Computed values

We ran r2SCAN meta-GGA on the (001) surface of Ac2MgO4 in I4/mmm and found that its surface energy per unit area is 1.01 J/m².
We ran r2SCAN meta-GGA on the (001) surface of Be2GeSiN4 in P-4m2 and found that its surface energy per unit area is 2.74 J/m².
When the (101) face of Zn2SnAs2Se in I-4m2 is calculated with r2SCAN meta-GGA, the surface energy per unit area is 0.65 J/m².
We ran r2SCAN meta-GGA on the (010) face of Cu2SbTeSe2 in Imm2 and found that its surface energy per unit area is 0.15 J/m².
When the (011) surface of (NO)(PF6) in P1 is calculated with r²SCAN+rVV10, the surface energy per unit area is 0.24 J/m².
We ran r2SCAN meta-GGA on the (111) face of Cs4Hg3ZnIn2Ga2Te12 in C2/c and found that its surface energy per unit area is 0.26 J/m².
We ran r2SCAN meta-GGA on the (0001) face of Sc8MoB12O3 in P-3m1 and found that its surface energy per unit area is 2.12 J/m².
When the (110) face of half-Heusler yttrium palladium bismuthide is calculated with r2SCAN meta-GGA, the surface energy per unit area is 1.12 J/m².
When the (100) surface of LiGaSb2 in Pca21 is calculated with r²SCAN+rVV10, the surface energy per unit area is 0.37 J/m².
When the (01-11) face of Pd2Ga2Al in P-3m1 is calculated with r2SCAN meta-GGA, the surface energy per unit area is 1.14 J/m².
When the (105) face of SrTiPd2Bi2 in I-42d is calculated with r2SCAN meta-GGA (remark: may be polar), the surface energy per unit area is 0.77 J/m².
When the (001) face of BaV4O11 in Cmc2_1 is calculated with r²SCAN+U (remark: may be polar), the surface energy per unit area is 0.30 J/m².
We ran GGA-PBEsol on the (01-15) face of V3C2H in R-3m (alternative slab cut) and found that its surface energy per unit area is 1.63 J/m².
When the (114) surface of RuBe3 in I4/mmm is calculated with r2SCAN meta-GGA, the surface energy per unit area is 2.66 J/m².
When the (01-12) face of LuHf3NiIr3Bi4 in R3m (without spin polarization) is calculated with r²SCAN+rVV10, the surface energy per unit area is 1.67 J/m².
When the (101) surface of AgZnPSe4 in I-4 is calculated with r²SCAN+rVV10 (remark: perhaps lowered by a distortion), the surface energy per unit area is 0.48 J/m².
When the (010) face of HoScPd in Pnma is calculated with r2SCAN meta-GGA, the surface energy per unit area is 1.31 J/m².
When the (100) face of tungsten carbide (WC) in Fm-3m is calculated with r2SCAN meta-GGA, the surface energy per unit area is 0.91 J/m². When WC (P-6m2) is measured, the mean surface energy is 2.8 J/m².
When the (100) surface of NaSr6Mg23 in Fm-3m (another cut) is calculated with r2SCAN meta-GGA, the surface energy per unit area is 0.69 J/m².
We ran r2SCAN meta-GGA on the (103) surface of MnAlSi in I4mm (no spin) (remark: may be polar) and found that its surface energy per unit area is 2.44 J/m².
We ran r²SCAN+rVV10 on the (011) surface of Bi(CO3)F in Amm2 (remark: may be polar) and found that its surface energy per unit area is 0.86 J/m².
When the (100) face of Sc2O in Pn-3m is calculated with r²SCAN+rVV10, the surface energy per unit area is 1.12 J/m².
When the (100) face of Sr4Bi2Te in I-42d (alternative slab cut) is calculated with r²SCAN+rVV10 (remark: may be polar), the surface energy per unit area is 0.82 J/m².
When the (001) face of Nb2Cr2C3 in C2/m is calculated with r2SCAN meta-GGA, the surface energy per unit area is 2.10 J/m².
We ran r2SCAN meta-GGA on the (02-21) face of AlTi3Si3O12N in R3 (remark: may be polar) and found that its surface energy per unit area is 1.45 J/m².
We ran r2SCAN meta-GGA on the (331) face of AuBe2 in Fd-3m and found that its surface energy per unit area is 1.66 J/m².
We ran r2SCAN meta-GGA on the (331) face of zinc-blende gallium phosphide (remark: may be polar) and found that its surface energy per unit area is 1.23 J/m². When GaP (F-43m) is measured, the surface energy is 1.5 J/m² (single crystal, (110) face, indentation bend fracture).
We ran r²SCAN+rVV10 on the (100) surface of NaSmW2O8 in I-4 and found that its surface energy per unit area is 1.20 J/m².
We ran GGA-PBEsol on the (21-31) surface of Cr3CoBe3B2 in P-62m and found that its surface energy per unit area is 3.40 J/m².
We ran r²SCAN+rVV10 on the (01-11) face of Cs2BiTe2I in P-3m1 and found that its surface energy per unit area is 0.27 J/m².
When the (103) face of Ti2Ta in I4/mmm is calculated with DFT-LDA, the surface energy per unit area is 2.01 J/m².
When the (30-31) face of KAg3Au2 in P6/mmm is calculated with r2SCAN meta-GGA, the surface energy per unit area is 0.72 J/m².